the gas-phase ion-pair formation e⁻ + InMe(OMe) → InMe⁺ + OCH3⁻ + e⁻ was studied in PBE0-D3(BJ)//ωB97X-D3(BJ) (remark: not checked against measurements), where its minimum energy thermochemically required for the reaction at 0 K equals 7.68 eV.
the gas-phase dissociative ionization e⁻ + CH2FCF3 → CH2FCF2 + F⁺ + 2 e⁻ (parent molecule: 1,1,1,2-tetrafluoroethane) was studied in r2SCAN-D4//ωB97X-D3(BJ), where its minimum energy thermochemically required for the reaction at 0 K equals 22.73 eV.